DFT results

According to RPA@PBEsol//r²SCAN+rVV10, HfCl$_4$ on the pristine trigonal α-quartz SiO$_2$ (0001) surface closed by siloxane bridges (molecular adsorbate, areal density 0.70 nm⁻²) (remark: not checked against measurements) has an adsorption energy (negative if bound) of -0.30 eV.